First-principles data

ZrAuGa₂ in P4/mmm, tetragonal | WC | density of states within about 0.2 eV of the Fermi level 0.366 states/eV per atom | mean Fermi velocity 6.350 10⁵ m/s
YGa₂Ge₂ in P3̄m1, trigonal | r2SCAN | density of states within about 0.2 eV of the Fermi level 0.272 states/eV per atom | Drude plasma energy (mean over directions) 4.863 eV | Drude plasma energy (in the basal plane) 5.505 eV | Drude plasma energy (along c) 3.213 eV | resistivity times mean free path, ρλ (mean over directions) 19.19 10⁻¹⁶ Ω m² | resistivity times mean free path, ρλ (in the basal plane) 15.50 10⁻¹⁶ Ω m²
MoGe in P2₁3, cubic | HISS | density of states within about 0.2 eV of the Fermi level 0.451 states/eV per atom
LaPtCuGa in R3m, rhombohedral | vdW-DF-cx | density of states within about 0.2 eV of the Fermi level 0.581 states/eV per atom | mean Fermi velocity 5.081 10⁵ m/s
ζ′-Au₅Sn, +1.5% strain along the [0001] axis, no transverse cell relaxation | r2SCAN | density of states within about 0.2 eV of the Fermi level 0.265 states/eV per atom
Ir₂PdGa in P4/mmm, tetragonal | PBEsol | density of states within about 0.2 eV of the Fermi level 0.745 states/eV per atom | mean Fermi velocity 3.658 10⁵ m/s
AgCuZn₄ in C2/m, monoclinic | LDA | density of states within about 0.2 eV of the Fermi level 0.215 states/eV per atom
TiPt5P in P4/mmm, +2.25% shear strain between [110] and [001] | r2SCAN+rVV10 | density of states within about 0.2 eV of the Fermi level 0.561 states/eV per atom | energy relative to the unstrained cell 1.497 meV/atom | shear stress 1.413 GPa
Ti₂CN in Cmc2₁, orthorhombic | HSE06 (remark: doubtful: the average over energy may be far from the value at the Fermi level itself, and can even change the other way) | density of states within about 0.2 eV of the Fermi level 0.368 states/eV per atom
NbRuRhAl in P4mm, tetragonal | r2SCAN | density of states within about 0.2 eV of the Fermi level 0.601 states/eV per atom | mean Fermi velocity 4.304 10⁵ m/s | Drude plasma energy (mean over directions) 4.853 eV | Drude plasma energy (in the basal plane) 5.047 eV | Drude plasma energy (along c) 4.440 eV | resistivity times mean free path, ρλ (mean over directions) 10.95 10⁻¹⁶ Ω m²
SnGeSi in C2/m | rev-vdW-DF2 | density of states within about 0.2 eV of the Fermi level 0.027 states/eV per atom
VGaRu2 in P4/mmm | HSE06 | density of states within about 0.2 eV of the Fermi level 0.192 states/eV per atom | mean Fermi velocity 4.211 10⁵ m/s | shear modulus (Hill average) 140.0 GPa | Young's modulus (Hill average) 357.7 GPa | elastic constant C11 425.6 GPa | elastic constant C12 198.4 GPa